Task: estimate the PBEsol result for the band of the P-H stretch of PH2 bonded to Si (2 modes per cell) at the reacting site after the step PH3(g) → PH2* + H* (at the two atoms of one dimer (bare Si and bare Si)) on clean, 2×1-reconstructed (001) face of silicon (cell area 2.4 nm²) (remark: not checked against measurements; the product may have lower forms).
Answer: infrared intensity per cell for polarization perpendicular to the surface 2.2 km/mol

Task: estimate the r2SCAN+rVV10 result for the band of the C-H stretch of CH2 bonded to C and N (the higher in wavenumber of 2 such; one mode per cell) at the reacting site after the step O-H* + O-Hf(NEtMe)3* → (O)2Hf(NEtMe)2* + HNEtMe (earlier: Hf(NEtMe)4 binds at O-H and loses NEtMe as HNEtMe) on amorphous SiO2 with 4.1 OH per nm² (1.5 nm² cell) (remark: not checked against measurements; one small patch, and a learned potential made the glass; the product may have lower forms).
Answer: infrared intensity per cell for polarization perpendicular to the surface 0.3 km/mol

Q: What does rev-vdW-DF2 give for the band of the antisymmetric N-H stretch of NH2 bonded to Mo (mixed with the antisymmetric N-H stretch of NH2 bonded to Si; one mode per cell) at the reacting site after the step N-MoF5* + NH3 → N-MoF4(NH2)* + HF (earlier: MoF6 binds at N-H and loses F as HF; one surface proton had also moved) on (0001) surface of β-Si3N4 bearing 6.0 NH2 and 6.0 NH per square nanometer (cell area 1.5 nm²) (remark: not checked against measurements; the product may have lower forms)?
A: The infrared intensity per cell for polarization perpendicular to the surface is 5.2 km/mol.

Q: What does rev-vdW-DF2 give for the band of the O-H stretch of OH bonded to two Al (one mode per cell) at the reacting site after the step O-H* + O-MoF5* → (O)2MoF4* + HF (earlier: MoF6 binds at O-H and loses F as HF) on hydroxylated α-Al2O3(0001) surface with 15.3 bridging OH groups per nm² (cell area 1.4 nm²) (remark: not checked against measurements; the product may have lower forms)?
A: The infrared intensity per cell for polarization perpendicular to the surface is 15 km/mol.

Task: estimate the PBEsol result for the band of the symmetric Zn-F stretch of F bonded to three Zn (mixed with the motion of the slab's own bonds; 6 modes per cell) on fluorinated wurtzite ZnO(0001), with 5.6 bridging F per nm² (cell area 1.1 nm²) (remark: not checked against measurements; the slab has an unscreened polarization field; less sure, as it couples to atoms that were held; rough, from few k-points).
Answer: in-plane infrared intensity Ix + Iy per cell 58 km/mol

Task: estimate the rev-vdW-DF2 result for the band of the antisymmetric deformation of CH3 bonded to N (mixed with the antisymmetric deformation of CH3 bonded to C; scissor of CH2 bonded to C and N; 6 modes per cell) at the reacting site after the step O-H* + Hf(NEtMe)4 → O-Hf(NEtMe)3* + HNEtMe on dimerized Ge(100)-(2×1) slab with one Ge–OH and one Ge–H bond per dimer (all Ge–OH on the same side of the row) (cell area 1.3 nm²) (remark: not checked against measurements; the product may have lower forms).
Answer: infrared intensity per cell for polarization perpendicular to the surface 11 km/mol